{"formula": "ligand-exchange intermediate for RhCl(CO)2(g) + SiH2Cl2(g) → RhH(CO)2(g) + SiHCl3(g)", "case": "singlet, with only the breaking Rh–Cl and forming Rh–H bonds present among the reacting bonds", "xc": "r2SCAN-D4//ωB97X-D3(BJ)", "remark": "not checked against measurements", "enthalpy relative to the separated reactants at 298 K [kJ/mol]": -90.2}
{"formula": "reactant complex of the gas-phase abstraction Ru(cymene)(tmm) + OH → Ru(cyclo[C(CH(CH3)2)CHCHC(CH2)CHCH])(tmm) + H2O", "case": "doublet; cymene: p-cymene, tmm: trimethylenemethane", "xc": "r2SCAN-D4//ωB97X-D3(BJ)", "remark": "not checked against measurements", "enthalpy relative to the separated reactants at 298 K [kJ/mol]": -156.8}
{"formula": "complex between the products CH3NHCH2 and Si(OH)(OSiH3)3 of the gas-phase reaction of HN(CH3)2 with Si(O)(OSiH3)3", "case": "doublet; second reactant: a molecular model of a non-bridging oxygen, which is an Si-O radical; surface modeled: silica", "xc": "ωB97M-V//ωB97X-D3(BJ)", "remark": "not checked against measurements", "enthalpy relative to the separated reactants at 298 K [kJ/mol]": -159.9}
{"formula": "the reactant complex of the gas-phase abstraction Al(CH3)3 + OH → Al(CH2)(CH3)2 + H2O", "case": "doublet", "xc": "PW6B95-D3(BJ)//ωB97X-D3(BJ)", "remark": "not checked against measurements", "enthalpy relative to the separated reactants at 298 K [kJ/mol]": -221.2}
{"formula": "entrance-channel complex of Si(OCH3)3(CH2CH2CH3)(g) + Si(OH)(OSiH3)3(g) → Si(OCH3)2(CH2CH2CH3)(OSi(OSiH3)3)(g) + CH3OH(g)", "case": "singlet; second reactant: a molecular model of a lone silanol; surface modeled: silica", "xc": "ωB97M-V//ωB97X-D3(BJ)", "remark": "not checked against measurements", "enthalpy relative to the separated reactants at 298 K [kJ/mol]": -54.5}
{"formula": "reactant complex of the gas-phase reaction Mo(MeCp)(CO)2(NO) + Si(OH)(NH2)3 → Mo(OSi(NH2)3)(CO)2(NO) + MeCpH", "case": "singlet; second reactant: a molecular model of a silanol on nitride; surface modeled: silicon nitride; MeCpH: 1-methylcyclopentadiene", "xc": "PBE0-D3(BJ)//ωB97X-D3(BJ)", "remark": "not checked against measurements", "enthalpy relative to the separated reactants at 298 K [kJ/mol]": -27.7}
{"formula": "reactant complex of the gas-phase reaction RuCp2 + C6H5OH → Ru(OC6H5)Cp + CpH", "case": "singlet; second reactant: a molecular model of a phenolic hydroxyl; surface modeled: an oxidised carbon mask, or a resist", "xc": "PW6B95-D3(BJ)//ωB97X-D3(BJ)", "remark": "not checked against measurements", "enthalpy relative to the separated reactants at 298 K [kJ/mol]": -31.4}
{"formula": "an intermediate of the gas-phase ligand exchange B(CH3)3 + AlH3 → BH(CH3)2 + AlH2(CH3)", "case": "singlet, with both the old and the new bonds", "xc": "ωB97M-V//ωB97X-D3(BJ)", "remark": "not checked against measurements", "enthalpy relative to the separated reactants at 298 K [kJ/mol]": -69.2}
{"formula": "product complex of the gas-phase silylation Rh(C2H4)2Cp + SiH4 → Rh(C2H4)2(SiH3) + CpH", "case": "singlet spin state", "xc": "PW6B95-D3(BJ)//ωB97X-D3(BJ)", "remark": "not checked against measurements", "enthalpy relative to the separated reactants at 298 K [kJ/mol]": 11.6}
{"formula": "the reactant complex of the gas-phase ligand exchange Mo(CH2CHCH2)Cp(CO)2 + AlH3 → MoHCp(CO)2 + AlH2(CH2CHCH2)", "case": "singlet", "xc": "r2SCAN-D4//ωB97X-D3(BJ)", "remark": "not checked against measurements", "enthalpy relative to the separated reactants at 298 K [kJ/mol]": -64.5}
{"formula": "the reactant complex of the gas-phase abstraction AlF3 + SiH3 → AlF2 + SiH3F", "case": "doublet", "xc": "PBE0-D3(BJ)//ωB97X-D3(BJ)", "remark": "not checked against measurements", "enthalpy relative to the separated reactants at 298 K [kJ/mol]": -43.4}
{"formula": "reactant complex of the gas-phase protolysis Ir(C2H4)2Cp + HCl → Ir(C2H4)2Cl + CpH", "case": "singlet spin state", "xc": "PBE0-D3(BJ)//ωB97X-D3(BJ)", "remark": "not checked against measurements", "enthalpy relative to the separated reactants at 298 K [kJ/mol]": -33.8}
{"formula": "the product complex of the gas-phase reaction MoCl5 + Si(OH)(NH2)3 → Mo(OSi(NH2)3)Cl4 + HCl", "case": "doublet; second reactant: a molecular model of a silanol on nitride; surface modeled: silicon nitride", "xc": "PW6B95-D3(BJ)//ωB97X-D3(BJ)", "remark": "not checked against measurements", "enthalpy relative to the separated reactants at 298 K [kJ/mol]": -110.6}
{"formula": "the reactant complex of the gas-phase oxidative addition CuI + NH3 → CuH(NH2)I", "case": "singlet", "xc": "ωB97M-V//ωB97X-D3(BJ)", "remark": "not checked against measurements", "enthalpy relative to the separated reactants at 298 K [kJ/mol]": -148.1}
{"formula": "product complex of the gas-phase abstraction TaH3Cp2 + OH → TaH2Cp2 + H2O", "case": "spin-1/2 state", "xc": "PW6B95-D3(BJ)//ωB97X-D3(BJ)", "remark": "not checked against measurements; strong spin-orbit coupling is left out", "enthalpy relative to the separated reactants at 298 K [kJ/mol]": -246.5}
{"formula": "intermediate of the gas-phase ligand exchange Ir(acac)(cod) + Si2H6 → IrH(cod) + CH3C(O)CHC(CH3)OSiH2SiH3", "case": "singlet, whose only reacting bonds are the old Ir-O and the new Ir-H; acac: acetylacetonate, cod: 1,5-cyclooctadiene", "xc": "ωB97M-V//ωB97X-D3(BJ)", "remark": "not checked against measurements", "enthalpy relative to the separated reactants at 298 K [kJ/mol]": -57.9}
{"formula": "ligand-exchange intermediate for MoO2Br2(g) + BH3(g) → MoH(O)2Br(g) + BH2Br(g)", "case": "singlet, whose only reacting bonds are the old Mo-Br and the new Mo-H, off the path", "xc": "r2SCAN-D4//ωB97X-D3(BJ)", "remark": "not checked against measurements", "enthalpy relative to the separated reactants at 298 K [kJ/mol]": -76.9}
{"formula": "the reactant complex of the gas-phase reaction HfCp2Cl2 + Si(OH)3(Si(OH)3) → Hf(Si(OH)3)Cp2Cl + SiCl(OH)3", "case": "singlet; second reactant: a molecular model of an oxygen vacancy, which is an Si-Si bond; surface modeled: silica", "xc": "r2SCAN-D4//ωB97X-D3(BJ)", "remark": "not checked against measurements", "enthalpy relative to the separated reactants at 298 K [kJ/mol]": -37.6}
{"formula": "intermediate in the gas-phase formation of RhH(SiH3)Cl(CO) from RhCl(CO) and SiH4 via oxidative addition", "case": "triplet, with both the old and the new bonds, off the path", "xc": "ωB97M-V//ωB97X-D3(BJ)", "remark": "not checked against measurements", "enthalpy relative to the separated reactants at 298 K [kJ/mol]": -48.7}
{"formula": "reactant complex of the gas-phase protolysis MoO2Br2 + HN(CH3)2 → MoO2(N(CH3)2)Br + HBr", "case": "singlet spin state", "xc": "PW6B95-D3(BJ)//ωB97X-D3(BJ)", "remark": "not checked against measurements", "enthalpy relative to the separated reactants at 298 K [kJ/mol]": -84.0}
{"formula": "pre-reactive complex of the abstraction GeCl2 + H → GeCl + HCl in the gas phase", "case": "spin-1/2 state", "xc": "PBE0-D3(BJ)//ωB97X-D3(BJ)", "remark": "not checked against measurements", "enthalpy relative to the separated reactants at 298 K [kJ/mol]": -144.5}
{"formula": "prereactive complex for Mo(CO)5(g) + B(OH)(OSiH3)2(g) → MoH(OB(OSiH3)2)(CO)5(g)", "case": "singlet; second reactant: a molecular model of boron's hydroxyl; surface modeled: silica", "xc": "PBE0-D3(BJ)//ωB97X-D3(BJ)", "remark": "not checked against measurements", "enthalpy relative to the separated reactants at 298 K [kJ/mol]": -72.7}
{"formula": "the reactant complex of the gas-phase ligand exchange Ga(C2H5)3 + AlCl3 → Ga(C2H5)2Cl + Al(C2H5)Cl2", "case": "singlet", "xc": "r2SCAN-D4//ωB97X-D3(BJ)", "remark": "not checked against measurements", "enthalpy relative to the separated reactants at 298 K [kJ/mol]": -44.4}
{"formula": "prereaction complex for the insertion TaBr5(g) + SiH2(g) → Ta(SiH2Br)Br4(g)", "case": "singlet spin state", "xc": "PW6B95-D3(BJ)//ωB97X-D3(BJ)", "remark": "not checked against measurements", "enthalpy relative to the separated reactants at 298 K [kJ/mol]": -132.7}
{"formula": "reactant complex of the gas-phase abstraction Ru(EtCp)(dmpd) + OH → Ru(cyclo[C(CHCH3)CHCHCHCH])(dmpd) + H2O", "case": "doublet; dmpd: 2,4-dimethylpentadienyl", "xc": "PW6B95-D3(BJ)//ωB97X-D3(BJ)", "remark": "not checked against measurements", "enthalpy relative to the separated reactants at 298 K [kJ/mol]": -53.0}
{"formula": "the reactant complex of the gas-phase insertion SiCl(CH3)3 + SiH2 → CH3Si(CH3)2SiH2Cl", "case": "singlet", "xc": "r2SCAN-D4//ωB97X-D3(BJ)", "remark": "not checked against measurements", "enthalpy relative to the separated reactants at 298 K [kJ/mol]": -54.8}
{"formula": "reactant complex of the gas-phase reaction HfCpCl3 + Si(OH)(CH3)(OSiH3)2 → Hf(OSi(CH3)(OSiH3)2)Cl3 + CpH", "case": "singlet; second reactant: a molecular model of a silanol beside a methyl; surface modeled: a low-k organosilicate", "xc": "ωB97M-V//ωB97X-D3(BJ)", "remark": "not checked against measurements", "enthalpy relative to the separated reactants at 298 K [kJ/mol]": -65.7}
{"formula": "reactant complex of the gas-phase reaction Al(CH3CH(CH3)O)(CH3)2 + Si(O)(OSiH3)3 → Al(CH3CH(CH3)O)(CH2)(CH3) + Si(OH)(OSiH3)3", "case": "doublet; second reactant: a molecular model of a non-bridging oxygen, which is an Si-O radical; surface modeled: silica", "xc": "PBE0-D3(BJ)//ωB97X-D3(BJ)", "remark": "not checked against measurements", "enthalpy relative to the separated reactants at 298 K [kJ/mol]": -275.8}
{"formula": "reactant complex of the gas-phase reaction Hf(CH3O)(MeCp)2(CH3) + HOSiH2OSiH2OH → Hf(OSiH2OSiH2OH)(MeCp)2(CH3) + CH3OH", "case": "singlet; second reactant: a molecular model of a pair of neighbouring silanols; surface modeled: silica", "xc": "PBE0-D3(BJ)//ωB97X-D3(BJ)", "remark": "not checked against measurements", "enthalpy relative to the separated reactants at 298 K [kJ/mol]": -59.4}
{"formula": "reactant complex of the gas-phase abstraction CuCl + H → Cu + HCl", "case": "spin-1/2 state", "xc": "PW6B95-D3(BJ)//ωB97X-D3(BJ)", "remark": "not checked against measurements", "enthalpy relative to the separated reactants at 298 K [kJ/mol]": -120.8}
{"formula": "reactant complex of the gas-phase oxidative addition RhCp(CO) + SiH2Cl2 → RhH(SiHCl2)Cp(CO)", "case": "singlet spin state", "xc": "r2SCAN-D4//ωB97X-D3(BJ)", "remark": "not checked against measurements", "enthalpy relative to the separated reactants at 298 K [kJ/mol]": -96.1}
{"formula": "the reactant complex of the gas-phase ligand exchange MoO2F2 + BH3 → MoH(O)2F + BH2F", "case": "singlet", "xc": "r2SCAN-D4//ωB97X-D3(BJ)", "remark": "not checked against measurements", "enthalpy relative to the separated reactants at 298 K [kJ/mol]": -95.8}